{"formula": "α-cristobalite SiO2(101) surface with 4.9 single silanol groups per nm²", "case": "band of the Si-O stretch of OH bonded to Si (mixed with the bend of OH bonded to Si; motion of the slab's own bonds; 7 modes per cell) at the reacting site after the step O-MoOCl3* + NH3 → O-MoOCl2(NH2)* + HCl (earlier: MoOCl4 binds at O-H and loses Cl as HCl), 1.6 nm² cell", "xc": "DFT-PBEsol", "remark": "not checked against measurements; the product may have lower forms", "infrared intensity (per cell, field normal to the surface) [km/mol]": 250}